First-principles data

compound, space group, theory, result, expt.
HfK2SrTe4, "P2/m, no. 10", r²SCAN+rVV10, formation enthalpy -1.4 eV/atom, -
K3N4O12Rb, "R32, no. 155", DFT-r2SCAN, electron effective mass m* 2.20 m_e, -
Ga2TaZr2, "P4/mbm, no. 127", DFT-r2SCAN, Fermi-level DOS projected onto Zr 4d orbitals (per eV per Zr atom) 0.77; Fermi-level DOS projected onto Ta 5d orbitals (per eV per Ta atom) 1.39; Fermi-level DOS projected onto Ga 4s orbitals (per eV per Ga atom) 0.005; Fermi-level DOS projected onto Ga 4p orbitals (per eV per Ga atom) 0.14, -
TlCr5S8, C2/m, DFT-r2SCAN, pressure coefficient of the band gap dE_g/dP -30.4 meV/GPa; computed band-gap deformation potential dE_g/d ln V 1.87 eV; computed derivative of the smallest direct gap with respect to ln V 1.71 eV; d ln M/d ln V 0.32; B 61.5 GPa, -
BaMnNpO5, "C2/c, no. 15", r²SCAN+U, local magnetic moment on Mn 3.96 Bohr magnetons; local magnetic moment on Np 1.18 Bohr magnetons, -
SrTeS3, Pna21, r²SCAN+SOC, r2SCAN band gap with spin-orbit coupling 1.50 eV, -
Y3AsO7, Cmcm, DFT-r2SCAN, mean Bader charge on yttrium atoms 2.25 e; mean Bader charge on arsenic atoms 2.85 e; mean Bader charge on oxygen atoms -1.37 e, -
HoNiSi2, "Cmcm, no. 63", DFT-r2SCAN, modulus of rigidity 72.9 GPa; Young's modulus 185 GPa; Poisson's ratio (μ) 0.27; D_calc 7.31 g/cm3; B 134 GPa; A^U 0.29, -
GeO2, "I-4m2, no. 119", DFT-r2SCAN, formation enthalpy -1.7 eV/atom, GeO2 (phase not stated): formation enthalpy -580 kJ/mol (298 K)
Chevrel-phase DyMo6Se8, -, DFT-r2SCAN, Fermi-level DOS projected onto Dy 5d orbitals (per eV per Dy atom) 0.21; Fermi-level DOS projected onto Mo 4d orbitals (per eV per Mo atom) 0.83; Fermi-level DOS projected onto Se 4p orbitals (per eV per Se atom) 0.27, -
PtY3, "Pnma, no. 62", DFT-r2SCAN, magnetic moment 0.1 μB/atom, -
Ir2SrZn, "R-3m, no. 166", DFT-r2SCAN, resistivity–mean free path product along the worst axis 245 ×10⁻¹⁶ Ω m²; current spin polarization 18 %, -
Al2Te4Zn, "Fd-3m, no. 227", r²SCAN+rVV10, Pugh's ratio B/G 2.06; longitudinal wave velocity 4.15 km/s; S-wave velocity VS 2.25 km/s; Debye-averaged speed of sound 2.51 km/s; Debye temp. 249 K; minimum lattice thermal conductivity 0.53 W/m·K, -
Ba2In3Ir2Sn, "Cm, no. 8", DFT-r2SCAN, unscreened Drude plasma energy 3.24 eV; lowest bare plasma energy over all polarisations 2.54 eV; lowest plasmon energy 11.22 eV; negative of the ratio of the real to the imaginary part of the permittivity at 633 nm 0.22; solar energy absorption of an opaque layer 45 %; light transmittance τv of a 10 nm layer 36 %, -
C12H12Br2CdN2O2, P-1, r²SCAN+rVV10, mean Bader charge on nitrogen atoms -1.24 e; mean Bader charge on hydrogen atoms 0.07 e; mean Bader charge on cadmium atoms 1.16 e; mean Bader charge on carbon atoms 0.33 e; mean Bader charge on oxygen atoms -1.12 e; mean Bader charge on bromine atoms -0.60 e, -
O2SSrZr, "P4mm, no. 99", DFT-r2SCAN, modulus of rigidity 42.3 GPa; Young's modulus 110 GPa; Poisson's ratio (μ) 0.31; D_calc 4.36 g/cm3; B 87.9 GPa; A^U 1.5, -